DFT results

compound	space group	case	theory	calculated density [g/cc]
Al4Ti3O12	R3m	no spin	r2SCAN+U	3.82